Simulation summary

We ran r²SCAN on an O atom (of a hydroxyl; neighbours In at 2.18 Å (which has 5 O), In at 2.28 Å (6 O), In at 2.38 Å (5 O); H at 0.977 Å; 0.98 Å from the defect) at interstitial H (charge +1; as a hydroxyl; nearest metals In at 2.6 Å, Ga at 2.6 Å, In at 2.7 Å, Ga at 2.8 Å and In at 2.8 Å) in a-In–Ga–Zn–O with cation ratio In:Ga:Zn = 2:1:1 (remark: not checked against measurements; a learned potential made the glass; without the cell's charged background, about 0.2 eV higher per unit of positive charge; with the core hole its sign may differ) and found that its initial-state O 1s core-level binding energy shift relative to the O average in the defect-free film is 1.18 eV and its O 1s BE shift (initial state only, same atom, defective minus pristine) is 1.62 eV.

We ran scalar-relativistic CCSD(T) on an isolated system of one neutral beryllium atom and one neutral sodium atom (lowest electronic state found, relative to the separated-atom limit) (remark: not checked against measurements) and found that its pair potential V(r) at r = 2 Å is 1.170 eV, its pair potential V(r) at r = 2.2 Å is 0.506 eV, its pair potential V(r) at r = 2.4 Å is 0.139 eV and its pair potential V(r) at r = 2.6 Å is -0.040 eV.

When a single bromine solute atom on a substitutional site 1.8 Å below the (100) surface of iridium (relaxed Br position: off-site) is calculated with r²SCAN+rVV10 on rescaled rev-vdW-DF2 geometries (remark: the same calculation in rev-vdW-DF2 missed its lab check on pure metals; the real surface reconstructs, unlike this one; metastable, as the impurity lies over 1 eV lower away from the site), the E_f(Br_Ir) vs. HBr(g) − 0.5 H2(g) and solid Ir is 4.05 eV and the impurity segregation energy, E(this site) − E(same site type 3.8 Å deep) is -1.19 eV.

When hydrogen interstitial (H_i) in a-In-Ga-Zn-O with In:Ga:Zn = 3:1:1 (n = 32 electron-trap sites, EF = E_CBM) is calculated with r²SCAN (remark: a learned potential made the glass), the percentage of sites whose stable charge state is +1 is 100 %.

When Pt-for-Ta substitution in amorphous Ta2N (averaged over sites) is calculated with PBEsol on r²SCAN geometries (remark: not checked against measurements; a learned potential made the glass; sites were chosen for an easy hop of the host's atom), the vacancy-mediated migration barrier into an adjacent Ta vacancy is 0.53 eV.

When a Xe atom (bonded to W of the surface) of reacted XeF2 (split into Xe (on W) and 2 × F (on W)) on bare (110)-oriented tungsten surface (θ = 0.88 nm⁻²) is calculated with PBEsol ΔSCF on r²SCAN+rVV10 geometries (remark: not checked against measurements; other products may be lower), the Xe 3d5/2 CLS relative to Xe coordinated to 2 F in an isolated XeF2 molecule, with the pre-adsorption surface work function added is -4.45 eV.

When the reaction GaBr* + F* + SiBr4(g) → GaBr2* + SiFBr3(g) at a top Ga atom (originally bonded to 3 F and 2 O) on fluorinated β-Ga2O3(010) with 11.6 F/nm² (1.37 nm² slab cell) is calculated with ωB97M-V//r²SCAN+rVV10 (remark: not checked against measurements; a state may be metastable; the surface is metastable, as it has a lower form), the reaction energy for uptake of the ligand is -0.55 eV.

We ran r²SCAN+rVV10//rev-vdW-DF2 on the dissociation step Mo(PF3)5(a) → Mo(PF3)4(a) + PF3(a) on the Si-terminated (10-11) slab of hexagonal MoSi2 (remark: this method puts whole depositions too far uphill) and found that its ΔrE for separately adsorbed species is -0.86 eV.

We ran ωB97M-V/C-PCM//B3LYP-D4 on the oxidation of Ge(SiH3)2(OH)-H (a cluster analogue of SiGe) at its Ge-H bond by ethaneperoxoic acid in aqueous media (one-step oxidation pathway at c_etchant = 1 M, model with 3 additional explicit H₂O) (remark: this method missed its lab check; the change with temperature is unreliable; B3LYP-D4 and ωB97M-V disagree, so the saddle may be misplaced; probably too high, as this functional overestimates saddles with a long O-O bond; ωB97M-V's barriers for Ge and SiGe are far above those from measured etch rates) and found that its log10(k_Eyring/s⁻¹) per bond at 80 °C with 1 mol/L etchant is -8.1.

We ran scalar-relativistic Hartree-Fock on an isolated system of one neutral germanium atom and one neutral molybdenum atom (lowest electronic state found, relative to the separated-atom limit) (remark: not checked against measurements) and found that its pair potential V(r) at r = 2.2 Å is 0.628 eV.

When dissociative electron attachment to gas-phase PF2Cl yielding Cl⁻ and PF2 is calculated with r²SCAN-D4//ωB97X-D3(BJ) (remark: not checked against measurements), the thermodynamic threshold (T = 0 K) is 0.11 eV.

When the gas-phase dissociation ZrCl2(OH) → ZrCl2 + OH is calculated with r²SCAN-D4//ωB97X-D3(BJ) (remark: not checked against measurements), the BDE(0 K) is 5.59 eV.

We ran PBEsol ΔSCF on r²SCAN geometries on a Ti-on-Mo substitution (TiMo) in molybdenite (molybdenum disulfide) (P63/mmc, hexagonal) (2H polytype, at the measured lattice, charge -2, atom: S with 1 Ti at 2.40 Å and 2 Mo at 2.41 Å, 2.4 Å from the defect) (remark: such values missed their lab check, which had only other elements) and found that its binding-energy shift of the S 2p photoemission peak from its position in the defect-free material is -1.27 eV.

When one triplet O2 molecule in non-crystalline Si4O5N2 (lowest-energy site in one cell, centered 2.77 Å from the nearest atom of the pristine glass, shortest O–O contact 2.81 Å) is calculated with r²SCAN on r²SCAN+rVV10 geometries (remark: not checked against measurements; a learned potential made the glass; the search can miss sites where the gas takes an electron or reacts), the E(host + dissolved gas) − E(host) − E(free gas) is 0.04 eV.

We ran r²SCAN + harmonic transition-state theory on trivalent Si center back-bonded to two Si atoms and one O atom near the Si(001)/HfO2 interface (0.6 Å into the Si from interface 2, the lower (001) face of Si against HfO2, total charge 0, reaction: Si-H → bare Si + H in a nearby bond) (remark: one path at one site in one model; only H's modes are counted; no tunnelling; the same calculation in HSE06 missed its lab check) and found that its H/D KIE for the forward step at 125 °C is 1.8, its H/D KIE for the forward step at 400 °C is 1.6, its factor by which the reverse reaction is faster with hydrogen than with deuterium at 125 °C is 1.7 and its factor by which the reverse reaction is faster with hydrogen than with deuterium at 400 °C is 1.5.

We ran scalar-relativistic Hartree-Fock on an isolated system of one neutral cesium atom and one neutral hafnium atom (lowest electronic state found, relative to the separated-atom limit) (remark: not checked against measurements; lacks spin-orbit coupling, which matters here) and found that its pair potential V(r) at r = 1.2 Å is 146.8 eV, its pair potential V(r) at r = 1.3 Å is 101.4 eV, its pair potential V(r) at r = 1.4 Å is 70.74 eV, its pair potential V(r) at r = 1.5 Å is 50.10 eV, its pair potential V(r) at r = 1.6 Å is 35.88 eV and its pair potential V(r) at r = 1.8 Å is 18.71 eV.

We ran ωB97X-D3(BJ) on the gas-phase reaction Si(CH3)2(N(CH3)2)2 + cyclo[CH2SiH2CH2SiH2] → Si(CH3)2(N(CH3)2)(CH2SiH2CH2SiH2N(CH3)2) (second reactant: a molecular model of a carbosilane ring of two Si; surface modeled: a low-k organosilicate) and found that its activation entropy at 298 K and 1 bar relative to the separated reactants on the singlet surface is -232.9 J/(mol K) and its ΔZPVE from the separated reactants to the singlet TS is 15.4 kJ mol⁻¹.

We ran r²SCAN+rVV10 on a shorted capacitor of polar (Pca21) Hf0.5Zr0.5O2 (001) between Hf-ended HfN(111) electrodes (8 cation planes thick, ordered alloy, rock-salt HfN strained to fit the film, abrupt single-domain model, polarization counted from cubic fluorite, at the interface that the polarization points away from) (remark: not checked against measurements; the electrode is strained by up to 5.3%; the film became distorted at an interface) and found that its areal density of O(film)–Hf(electrode) contacts is 22.7 per nm², its minimum distance between O in the film and Hf in the electrode is 2.18 Å, its average O(film)–Hf(electrode) contact distance is 2.25 Å, its area-normalized count of contacts between Hf in the film and Hf in the electrode is 12.6 per nm², its minimum Hf–Hf contact distance across the film/electrode interface is 3.03 Å and its d_avg for Hf_film–Hf_electrode contacts is 3.51 Å.

We ran ωB97X-D3(BJ) on the reactant complex of the gas-phase ligand exchange MoOCl4 + AlH(CH3)2 → MoH(O)Cl3 + Al(CH3)2Cl (singlet) and found that its distance between the Mo and Cl atoms whose bond is broken in the reaction is 2.46 Å, its Mayer bond order (MBO) of the Mo–Cl bond cleaved during the reaction is 0.69, its distance between the Al and H atoms whose bond is broken in the reaction is 1.59 Å, its Mayer bond order (MBO) of the Al–H bond cleaved during the reaction is 0.95, its Mo–H separation for the bond created by the reaction is 4.09 Å and its bond order (Mayer) of the Mo–H bond formed on going from reactants to products is 0.00.

We ran HSE06 on r²SCAN geometries on an O atom (bonded to 3 In and 1 Ga; 2.93 Å from the defect) at an O vacancy holding one H (charge +1; as H on metal; the missing O was bonded to 2 In and 1 Ga; nearest metals Ga at 1.6 Å, In at 2.1 Å, In at 2.9 Å, In at 3.1 Å and Ga at 3.2 Å) in amorphous In-Ga-Zn oxide (In:Ga:Zn = 4:2:3) (remark: such values missed their lab check; a learned potential made the glass) and found that its ¹⁷O quadrupolar coupling constant C_Q is -2.94 MHz.

When gaseous Ta(O)H⁺ (doublet, cation of: hydridooxotantalum) is calculated with ωB97X-D3(BJ) (remark: a ground state's spin is unsure), the Hirshfeld charge of the tantalum atom is 1.26 e, the Hirshfeld charge of the oxygen atom is -0.23 e, the Hirshfeld charge of the hydrogen atom is -0.03 e, the unpaired spin population on tantalum from Hirshfeld analysis is 1.02, the unpaired spin population on oxygen from Hirshfeld analysis is -0.02 and the unpaired spin population on hydrogen from Hirshfeld analysis is 0.00.

When the second transition state in the aqueous cleavage of the Al-O bond of Al(OH)2(H2O)-OSi(OH)3 (a cluster model of a silicate of Al) by two HF (3 further explicit waters, etchant at 1 mol/L, its parts already together, a path on which the metal first binds the new group; at this point: Al-F forms) is calculated with ωB97M-V/SMD//B3LYP-D4, the Al-O Wiberg bond order (bond to the leaving group) is 0.55, the central Al atomic charge (IAO) is 1.53 e, the leaving-oxygen IAO charge is -1.08 e and the Al-F Wiberg bond order (forming bond) is 0.13.

When Mo-substitutional Ti in freestanding ML 2H-MoSe2 is calculated with rev-vdW-DF2 (remark: such values missed their lab check), the donor level (1+/0) above Ev is -0.19 eV, the donor level (1+/0) below Ec is 1.68 eV, the charge-state transition energy E(+1/0) on the absolute vacuum scale is -5.72 eV, the acceptor level (0/1-) above Ev is 0.55 eV, the acceptor level (0/1-) below Ec is 0.94 eV and the charge-state transition energy E(0/-1) on the absolute vacuum scale is -4.98 eV.

We ran BEEF-vdW on rev-vdW-DF2 geometries on an ordered monolayer of the amine C18H39N (R-NH2 → RNH2*, R = octadecyl) on bare (111)-oriented copper surface (coverage 5.21 molecules nm⁻², 2 per surface cell) (remark: this kind of calculation missed its lab check; such changes were mostly too negative) and found that its Φ_coated − Φ_uncoated is -2.91 eV.